compound & space group & theory & real part ε_1 of the complex permittivity for 633 nm light & imaginary relative permittivity (2nk) at 633 nm \\
\hline
CuIn3Sr2 & Cm & r²SCAN & -2.4 & 25 \\
IrMgNiTi & F-43m & r²SCAN & 2.8 & 18 \\
Pd2SiZr & Cmcm & r²SCAN & 3.6 & 22 \\
AsI3La6Si2 & C2/m & r2SCAN+rVV10 & 4.7 & 5.0 \\
Ru6Sc5Ta & Cmmm & r²SCAN & 9.9 & 15 \\
BBaRh4 & P6/mmm & r²SCAN & -6.4 & 25 \\
In2PdSn4Sr2 & I4/mmm & r²SCAN & -8.0 & 23 \\
Nb12RuSn3 & Pmmm & r²SCAN & -8.1 & 30 \\
Rh2Ru3V3 & Pmmm & r²SCAN & 0.47 & 47 \\
AuBa2Cu & Pmc21 & r²SCAN & -5.8 & 12 \\
Ag2CuZn3 & C2/m & r²SCAN & -17 & 15 \\
BaPd & Pnma & r²SCAN & 3.2 & 11 \\